Simulation summary

With r²SCAN, we obtain for PdV2S4 (space group P-1) a mean Bader charge (Pd) of 0.41 e, a mean Bader charge (V) of 1.52 e and a mean Bader charge (S) of -0.86 e.
Calculations on B₂LaRu₃ (space group P6/mmm) with r²SCAN yield a mean Bader charge (La) of 1.39 e, a mean Bader charge (Ru) of -0.25 e and a mean Bader charge (B) of -0.32 e.
With r²SCAN, we obtain for Ba5SrPt4 (space group C2/m) a mean Bader charge (Ba) of 1.00 e, a mean Bader charge (Sr) of 1.39 e and a mean Bader charge (Pt) of -1.59 e.
Calculations on F₈O₅Sb₆ (space group P1) with r2SCAN+rVV10 yield a mean Bader charge (Sb) of 2.09 e, a mean Bader charge (O) of -1.29 e and a mean Bader charge (F) of -0.76 e.